formula	symmetry	system	functional	remark	result
clean CoSi2(111) surface with Si–Co–Si trilayer termination	-	F atom (bonded to Si of the surface; one of 3 alike) of reacted ClF3 (split into Cl (on Si) and 3 × F (on Si)), coverage 0.91 per nm²	RPBE ΔSCF on r2SCAN+rVV10 geometries	not checked against measurements; other products may be lower	ΔEB(F 1s) + Φ(adsorbate-free surface), relative to the average over 3 F bonded to Cl in gaseous ClF3 -2.93 eV
baddeleyite-type HfO2	-	Vac_O–W_Hf center, on the O site with 4 Hf neighbours at a mean 2.20 Å, net spin 2 μB at charge 0 and 3 μB at charge -1, in a metastable form at charge -1	HSE06	from an extrapolated curve; such values missed their lab check	lattice relaxation energy in charge state -1, starting from the relaxed structure of charge state 0 0.76 eV; mean number of phonons emitted (Huang–Rhys factor) on relaxing in charge state -1 from the charge 0 geometry 22
amorphous ternary oxide containing indium and gallium in a mole ratio of 1 to 2	-	In atom (bonded to 6 O at 2.08 to 2.39 Å), defect-free, quenched sample 6	r2SCAN	such values missed their lab check, which had only other elements; a learned potential made the glass	¹¹⁵In quadrupole coupling C_Q (eQV_zz/h) 227 MHz; quadrupolar asymmetry 0.56
clean GaAs(001) with the c(4×4)β reconstruction	-	reaction InCl(g) → InCl* (adsorption of a growth species), 1.28 nm² cell	RPBE//r2SCAN+rVV10	not checked against measurements; a bond of the slab itself opens	adsorbate binding energy Eb (negative if bound) 0.02 eV
Cl-substituted TiO2-terminated tetragonal SrTiO3(001), initially bare, with 5.0 O per nm² each swapped for 2 Cl	-	1.21 nm² cell	rev-vdW-DF2//r2SCAN+rVV10	a rebuilt layer, which a real surface needn't reach	vacuum level shift relative to the unmodified surface, referenced to the electrostatic potential deep in the slab 0.79 eV
amorphous In-Zn oxide (In:Zn = 1:1)	-	O atom (bonded to 4 In; 2.80 Å from the defect) at an O vacancy holding two H (charge +2; as one H on metal and a hydroxyl; the missing O was bonded to 2 In and 2 Zn; nearest metals Zn at 1.9 Å, In at 2.1 Å, Zn at 2.6 Å, In at 3.0 Å and In at 3.6 Å)	r2SCAN	not checked against measurements; a learned potential made the glass; without the cell's charged background, about 0.2 eV higher per unit of positive charge; with the core hole its sign may differ	initial-state O 1s binding energy relative to the average for oxygen in the defect-free film 0.47 eV; initial-state oxygen 1s core-electron binding energy minus that of the same atom without the defect 0.16 eV
bare Ni(111)	-	reaction ZnEt2 → ZnEt* + Et* (dissociative adsorption), 0.83 nm² cell	rev-vdW-DF2//r2SCAN+rVV10	not checked against measurements	energy of the product relative to the separated reactants -1.95 eV; ΔE_rxn from the separated reactants to the product, at the most favourable site found -2.02 eV
Rh(100) with adsorbed CH2CCH(CH2)O	-	-	RPBE//rev-vdW-DF2	the same calculation in rev-vdW-DF2 missed its lab check	ΔE_form with CH4, H2O and H2 gases as the energy reference 5.84 eV
In-Ga-Zn oxide (amorphous, 3:1:1 metal atomic ratio)	-	O atom (bonded to 2 In and 1 Zn; 2.91 Å from the defect) at an O vacancy (charge +2; the missing O was bonded to 3 In and 1 Zn; nearest metals In at 2.2 Å, In at 2.4 Å, Zn at 2.7 Å, In at 2.7 Å and Zn at 2.9 Å)	LAK on r2SCAN geometries	such values missed their lab check; a learned potential made the glass	oxygen-17 quadrupolar coupling C_Q 5.14 MHz
β-Si3N4	-	Zn_Si, neutral, 2 unpaired electrons, 1e20 defects/cm³	PBEsol (partly with r2SCAN force constants) + T-matrix and Boltzmann transport	the same calculation in r2SCAN missed its lab check; leaves out scattering by the defect's spin or reorientation; this method makes the pure crystal's conductivity far too high; the force constants are rough; sensitive to a small gap between the defect's levels	⟨τph-def⁻¹⟩ at 2 THz (mass difference only) 0.31 ns⁻¹; ⟨τph-def⁻¹⟩ at 3 THz (mass difference only) 2.2 ns⁻¹; ⟨τph-def⁻¹⟩ at 4 THz (mass difference only) 6.6 ns⁻¹; ⟨τph-def⁻¹⟩ at 6 THz (mass difference only) 61 ns⁻¹; ⟨τph-def⁻¹⟩ at 8 THz (mass difference only) 54 ns⁻¹; ⟨τph-def⁻¹⟩ at 12 THz (mass difference only) 43 ns⁻¹
reaction Ru(C2H5)Cp(CO)2* → Ru(C2H5)Cp(CO)* + CO* on Ru(0001) precovered with 7.5 NH per nm²	-	1.59 nm² cell	RPBE//rev-vdW-DF2	the layer has a lower arrangement that the search missed; the reactant is unbound in this method, so this means little	Ea from the adsorbed reactant 0.36 eV
SiC	#216	O interstitial at the C-core Lomer dislocation, Burgers vector 1/2⟨110⟩, line along ⟨110⟩, glide plane (001), core structure: 5/7 ring, one defect per 12.3 Å of line	r2SCAN	this method missed its lab check in Si; the crystal between the cell's cores is strongly sheared	defect–dislocation binding energy for q = 0, positive for attraction 4.26 eV
bixbyite In2O3	-	F_i–Mo_In center, charge 0, spin 1, on the In site with 6 O at a mean 2.19 Å, about C1 symmetry, nucleus: In with 6 O at 2.13 to 2.25 Å, 3.34 Å from the atom with the most spin	HSE06	-	¹¹⁵In nuclear quadrupole coupling constant 153 MHz; η_EFG 0.36; N↑ − N↓ in the atom's Voronoi cell 0.011 electrons; s-orbital spin population in the atom's PAW sphere 0.009 electrons; p-orbital spin population in the atom's PAW sphere 0.004 electrons
the reaction MoCl4* → MoCl3* + Cl* on Mo(110) precovered with 14.3 Al per nm²	-	1.12 nm² cell	RPBE//rev-vdW-DF2	further bonds break past the saddle	transition-state energy referenced to the vapor-phase reactant -1.54 eV; difference in gas-referenced transition-state energy between the covered and clean surfaces (covered − clean) 1.89 eV
La2Hf2O7 glass	-	reaction La-O + H2O → La-OH + H-O of one molecule with one La-O bond, lowest found in a search over such bonds	rev-vdW-DF2 on r2SCAN+rVV10 geometries	barely checked against measurements; a learned potential made the glass; probably about 0.2 eV too low, to judge by coupled cluster on molecules; the search is unsure in glasses with a metal; the attacked bond doesn't fully break; the energy may include a settling of the glass	energy of the transition state with respect to the separated reactants (free molecule and glass) -0.75 eV
gas-phase reaction Ti(iBu)(OMe)3 → Ti(OMe)3 + iBu	-	-	ωB97M-V//PBE0-D3(BJ)	-	reaction free energy at 700 K and 1 bar 67 kJ mol⁻¹